Simulation summary

| Compound | Method | Result |
|---|---|---|
| PbTiO3(100) (P4mm)/AgCuS(010) (Cmcm) | r2SCAN+rVV10 with HSE06 band edges | ΔEv (PbTiO3 relative to AgCuS) 0.195 eV; ΔEc (PbTiO3 relative to AgCuS) 1.92 eV |
| WS2(0001) (P63/mmc)/InSe(0001) (R3m) | r2SCAN+rVV10 with HSE06 band edges | ΔEv (WS2 relative to InSe) 0.421 eV; ΔEc (WS2 relative to InSe) 0.801 eV |
| Si3Ge(112) (P-4m2) [diamond structure (110)]/SrTiO3(110) (Pm-3m) | r2SCAN+rVV10 with HSE06 band edges | ΔEv (Si3Ge relative to SrTiO3) 3.20 eV; ΔEc (Si3Ge relative to SrTiO3) 0.690 eV |
| ZrO2(101) (P42/nmc)/CuAlS2(101) (I-42d), lattice match 2 | r2SCAN+rVV10 with HSE06 band edges | ΔEv (ZrO2 relative to CuAlS2) -3.14 eV; ΔEc (ZrO2 relative to CuAlS2) -0.587 eV |
| AlSb(110) (F-43m)/InGaSb2(100) (P-4m2) [zincblende (110)], lattice match 2 | r2SCAN+rVV10 with HSE06 band edges | ΔEv (AlSb relative to InGaSb2) -0.634 eV; ΔEc (AlSb relative to InGaSb2) 0.808 eV |
| ScAlN2(010) (Pmc21) [wurtzite (10-10)]/TaON(100) (P21/c), lattice match 2 | r2SCAN+rVV10 with HSE06 band edges | ΔEv (ScAlN2 relative to TaON) 0.979 eV; ΔEc (ScAlN2 relative to TaON) 2.11 eV |
| RbBr(100) (Fm-3m)/ZnWO4(010) (P2/c) | r2SCAN+rVV10 with HSE06 band edges | ΔEv (RbBr relative to ZnWO4) 0.415 eV; ΔEc (RbBr relative to ZnWO4) 1.43 eV |
| InSb(110) (F-43m)/CuInSe2(110) (I-42d) | r2SCAN+rVV10 with HSE06 band edges | ΔEv (InSb relative to CuInSe2) 0.620 eV; ΔEc (InSb relative to CuInSe2) -0.0326 eV |